Q: What does r²SCAN give for B substituting for C (site 2 of 4) in Si3C2Sn (P3m1) (1 in 12)?
A: The a is 3.469 Å, the lattice parameter c is 17.62 Å, the mean dopant–neighbour distance over the 4 closest atoms is 2.141 Å and the volume change per atom is 0.276 %.

Task: estimate the HSE06+D3 result for chloromagnesite (magnesium chloride).
Answer: a 3.631 Å, lattice parameter c 18.03 Å, ρ 2.304 g/cm³, mean nearest-neighbour distance 2.499 Å and average layer spacing d_avg 6.011 Å
In the lab, it shows a = 3.632, c = 17.795 Å and a density of 2.33 g/cm³ (298 K).

Q: What does HSE06 give for orthorhombic Zn2NH (Fddd)?
A: The a is 5.699 Å, the cell length b is 5.698 Å, the lattice parameter c is 10.26 Å, the ρ is 5.809 g/cm³, the mean nearest-neighbour distance is 2.053 Å and the mean interatomic distance between hydrogen and its 4 nearest neighbouring atoms is 2.053 Å.

Q: What does r²SCAN give for trigonal Ga4PAs3 (P3m1)?
A: The a is 3.956 Å and the lattice parameter c is 26.10 Å.

Task: estimate the r²SCAN result for cadmium substituting for magnesium in monoclinic MgYCu (C2/m) (1/12 substitution).
Answer: a 10.33 Å, cell length b 3.961 Å, lattice parameter c 7.522 Å, mean dopant–neighbour distance over the 11 closest atoms 3.133 Å and volume change per atom -0.456 %

Task: estimate the r²SCAN result for tetragonal La2Cd2PSbO2 (P4mm).
Answer: a 4.263 Å and lattice parameter c 9.470 Å

Q: What does r²SCAN give for sodium substituting for tin in D019 Ti3Sn (1/6 substitution)?
A: The a is 5.912 Å, the lattice parameter c is 4.750 Å, the mean dopant–neighbour distance over the 12 closest atoms is 2.990 Å and the volume change per atom is 0.790 %.

Q: What does r²SCAN give for monoclinic TaW4N5 (Cm)?
A: The a is 4.971 Å, the cell length b is 14.36 Å and the lattice parameter c is 2.885 Å.

Q: What does r²SCAN give for Mg substituting for Ca in K2NiF4-type Ca2SiO4 (I4/mmm) (1 in 10)?
A: The a is 3.551 Å, the lattice parameter c is 11.57 Å, the mean dopant–neighbour distance over the 9 closest atoms is 2.431 Å and the volume change per atom is -1.389 %.

Q: What does r²SCAN+rVV10 give for Ge2As2Te5 (P-3m1)?
A: The a is 4.112 Å and the lattice parameter c is 16.89 Å.
Experiment gives it a = 4.084, c = 17.01 Å (trigonal).

Task: estimate the PBEsol result for rhombohedral BaIrNiCu (R3m).
Answer: a 4.212 Å, lattice parameter c 15.96 Å, ρ 9.178 g/cm³, mean nearest-neighbour distance 2.565 Å and closest atom–atom distance 2.438 Å

Q: What does r²SCAN give for indium substituting for cadmium (site 5 of 6) in orthorhombic Cd2SSe (Pmm2) (1/16 substitution)?
A: The a is 4.268 Å, the cell length b is 8.521 Å, the lattice parameter c is 12.04 Å, the mean dopant–neighbour distance over the 4 closest atoms is 2.640 Å and the volume change per atom is 1.060 %.

Task: estimate the r²SCAN result for Ga substituting for Zn in Sr3Pt7Zn2 (C2/m) (1 in 6).
Answer: a 9.661 Å, cell length b 5.577 Å, lattice parameter c 9.096 Å, mean dopant–neighbour distance over the 6 closest atoms 2.553 Å and volume change per atom 0.164 %

Q: What does PBEsol give for a slab cut parallel to the (100) plane of Mg2LaZn2 (thickness t ≈ 9 Å (ordered-cell indices))?
A: The a is 4.314 Å, the cell length b is 11.99 Å, the mean nearest-neighbour distance is 2.717 Å and the thickness between the outermost atoms is 6.435 Å.

Task: estimate the r²SCAN result for phosphorus substituting for selenium (site 2 of 2) in orthorhombic CdZnSeTe (I2_12_12_1) (1/8 substitution).
Answer: a 6.042 Å, cell length b 6.038 Å, lattice parameter c 24.81 Å, mean dopant–neighbour distance over the 4 closest atoms 2.428 Å and volume change per atom -1.009 %

Task: estimate the r²SCAN result for SrAuCuSi2 (I-4m2).
Answer: a 4.283 Å, lattice parameter c 10.12 Å, ρ 7.231 g/cm³, mean nearest-neighbour distance 2.624 Å and closest atom–atom distance 2.411 Å

Q: What does PBEsol give for hafnium substituting for cerium in fluorite ceria (1/8 substitution)?
A: The a is 5.358 Å, the mean dopant–neighbour distance over the 8 closest atoms is 2.242 Å and the volume change per atom is -2.208 %.

Q: What does r²SCAN give for hexagonal LaZnAsN (P6_3mc)?
A: The a is 4.010 Å and the lattice parameter c is 11.79 Å.

Q: What does PBEsol give for a slab cut parallel to the (110) plane of AuBi (around 10 Å in thickness)?
A: The a is 4.126 Å, the cell length b is 5.836 Å, the mean nearest-neighbour distance is 2.848 Å and the thickness between the outermost atoms is 8.171 Å.

Task: estimate the r²SCAN result for lead substituting for platinum in tetragonal Ca2PtNiN (P4/mmm) (1/6 substitution).
Answer: a 5.011 Å, lattice parameter c 3.517 Å, mean dopant–neighbour distance over the 8 closest atoms 3.174 Å and volume change per atom 2.121 %

Task: estimate the r²SCAN result for tellurium substituting for sulfur in monoclinic Pb3SSe2 (C2/c) (1/6 substitution).
Answer: a 7.533 Å, cell length b 13.03 Å, lattice parameter c 7.531 Å, mean dopant–neighbour distance over the 6 closest atoms 3.174 Å and volume change per atom 1.598 %

Q: What does r²SCAN give for rhenium substituting for molybdenum in tetragonal MoPt2Cu (P4/mmm) (1/8 substitution)?
A: The a is 2.762 Å, the lattice parameter c is 7.478 Å, the mean dopant–neighbour distance over the 12 closest atoms is 2.737 Å and the volume change per atom is -0.178 %.

Q: What does PBEsol give for sulfur substituting for tellurium in rock-salt tin telluride (Fm-3m) (1/16 substitution)?
A: The a is 6.273 Å, the mean dopant–neighbour distance over the 6 closest atoms is 3.027 Å and the volume change per atom is -0.917 %.

Task: estimate the r²SCAN result for tin substituting for titanium in tetragonal ScTiO (P4/nmm) (1/8 substitution).
Answer: a 3.143 Å, lattice parameter c 8.188 Å, average distance from the dopant site to its nearest neighbor 2.750 Å and volume change per atom 1.681 %